Simulation summary

We ran r2SCAN meta-GGA on the (110) surface of V5MnFe4 (P4/mmm) (4.0 Å film) (remark: doubtful) and found that its magnetization M is 0.1 μB per atom. We ran DFT-LDA on a 2D sheet of CaCl6Mn (#5) (1 layer) and found that its magnetization M is 0.4 μB per atom. When the (010) surface of CuGeO3 (P21/c) (6.8 Å film) is calculated with HISS, the magnetization M is 0.2 μB per atom. When a (100) slab of ClMoO5PRb (#129) (6.5 Å film) is calculated with r2SCAN meta-GGA, the magnetization M is 0.1 μB per atom. When KFeCl4 (P21/c) is calculated with r2SCAN+rVV10, the magnetization M is 0.8 μB per atom. When CoNi6Sb (#123) is calculated with SOGGA11, the magnetization M is 0.5 μB per atom. We ran DFT-LDA on AgCuNi4 (#2) and found that its magnetization M is 0.3 μB per atom. When the (11-20) surface of MnHgSe2 (R-3m) (6.7 Å film) is calculated with r2SCAN meta-GGA, the magnetization M is 0.8 μB per atom. When a (001) thin film of Nb (about 14 Å thick, with Ti for the outermost Nb) is calculated with DFT (PBEsol), the magnetization M is 0.4 μB per atom. We ran DFT-LDA on CoFe2Ni (#160) and found that its magnetization M is 1.8 μB per atom. We ran r2SCAN meta-GGA on a (001) slab of NpS (#225) (13.5 Å film) and found that its magnetization M is 2.1 μB per atom. We ran r2SCAN meta-GGA on the (100) surface of CuNiO2 (C2/m) (9.7 Å film) (remark: doubtful) and found that its magnetization M is 0.2 μB per atom.